DFT results

Formula; Space group; System; Theory; Theoretical smallest direct gap [eV]
La4SiGeBr4; P2/m; sheared by +3.6% between the [100] and [010] axes; B1WC; 0.879
Sc3GaAl4N8; Cm; biaxial ε∥ = -1%, (010) plane; GW (G0W0 from r2SCAN); 4.522